Calculated properties

[PET-OMAD-S (machine-learned potential)] In2Bi (space group P63/mmc, No. 194), (10-10)-oriented surface, d_slab = 9.5 Å: surface energy γ = 0.4 J/m²
[PET-OMat-S (machine-learned potential)] ordered Hf0.5Zr0.5Al3 (space group I4mm, No. 107), (100)-oriented surface, d_slab = 6.0 Å: surface energy γ = 1.6 J/m²
[r²SCAN] ordered Mg0.5Hg0.5S (space group P4/mmm, No. 123), (110)-oriented surface, d_slab = 8.1 Å: surface energy γ = 0.3 J/m²
[PET-OMAD-S (machine-learned potential)] LiLu2Pt (space group Fm-3m, No. 225), (110)-oriented surface, d_slab = 9.6 Å: surface energy γ = 1.2 J/m²
[MEAM (force field)] rhodium (Rh) (space group Fm-3m, No. 225), (001)-oriented surface, d_slab = 20.9 Å: surface energy γ = 2.9 J/m²
[MACE-MPA-0 (machine-learned potential)] Al3P2As (space group Imm2, No. 44), (010)-oriented surface, d_slab = 17.6 Å: surface energy γ = 0.9 J/m²
[GGA-PBEsol] hcp thallium, (11-20)-oriented surface, d_slab = 5.2 Å: surface energy γ = 0.4 J/m²; vs observed: Tl (phase not stated): mean surface energy 0.56 J/m² (553 K)
[r²SCAN] Sn2Sb2Se5 (space group Cm, No. 8), (010)-oriented surface, d_slab = 8.9 Å (remark: doubtful: it includes the strain energy of another functional's geometry): surface energy γ = 0.2 J/m²
[MACE-MPA-0 (machine-learned potential)] wurtzite aluminum antimonide, (11-20)-oriented surface, d_slab = 6.5 Å: surface energy γ = 0.4 J/m²
[r²SCAN] AlGa5As6 (space group Cm, No. 8), (010)-oriented surface, d_slab = 18.3 Å (remark: doubtful: it includes the strain energy of another functional's geometry): surface energy γ = 0.7 J/m²
[GGA-PBE] cobalt (Co) (space group Fm-3m, No. 225), (110)-oriented surface, d_slab = 13.7 Å: surface energy γ = 2.5 J/m²; vs observed: Co (Fm-3m): mean surface energy 2.282 J/m² (high temperature, near melting point)
[rev-vdW-DF2] Zn3SO2 (space group Cmc21, No. 36), (110)-oriented surface, d_slab = 5.1 Å (remark: doubtful: it includes the strain energy of another functional's geometry): surface energy γ = 0.7 J/m²
[GGA-PBE] titanium monosilicide (TiSi) (space group Cmmm, No. 65), (010)-oriented surface, d_slab = 4.2 Å: surface energy γ = 1.0 J/m²
[GGA-PBEsol] FeCo2 (space group P-3m1, No. 164), (0001)-oriented surface, d_slab = 12.3 Å (remark: doubtful: it includes the strain energy of another functional's geometry): surface energy γ = 2.6 J/m²
[revPBE] Hg2PBr (space group R3m, No. 160), (11-20)-oriented surface, d_slab = 8.6 Å: surface energy γ = 0.1 J/m²
[GGA-PBE] Ga2NP (space group Pmn21), (100) surface, 5.2 Å film (remark: doubtful: it includes the strain energy of another functional's geometry): surface energy γ = 0.7 J/m²
[PET-MAD-S 1.6 (machine-learned potential)] CsCl-type LiAg, (110)-oriented surface, d_slab = 13.4 Å: surface energy γ = 0.6 J/m²
[GGA-PBE] wurtzite-derived magnesium germanium nitride, (100)-oriented surface, d_slab = 11.1 Å: surface energy γ = 1.6 J/m²
[SevenNet-0 (machine-learned potential)] L12 LaPb3 (space group Pm-3m, No. 221), (111)-oriented surface, d_slab = 8.6 Å: surface energy γ = 0.4 J/m²
[r²SCAN] Ru2CoNi (space group Pmmm, No. 47), (110)-oriented surface, d_slab = 6.3 Å (remark: doubtful: it includes the strain energy of another functional's geometry): surface energy γ = 2.2 J/m²
[PET-MAD-S 1.6 (machine-learned potential)] 1H-CaAlSi (space group P-6m2), (11-20) surface, 4.2 Å film: surface energy γ = 1.1 J/m²
[MACE-MPA-0 (machine-learned potential)] B1 potassium iodide, (001)-oriented surface, d_slab = 10.8 Å: surface energy γ = 0.1 J/m²; vs observed: surface energy 0.139 J/m² ((001) face, extrapolated to 0 K, cleavage or contact angle)
[PET-OMat-S (machine-learned potential)] Y2ScAlO6 (space group P-6m2, No. 187), (11-20)-oriented surface, d_slab = 5.3 Å: surface energy γ = 1.1 J/m²
[PBE+D4] B2AsSb (space group R3m, No. 160), (11-20)-oriented surface, d_slab = 5.3 Å: surface energy γ = 1.5 J/m²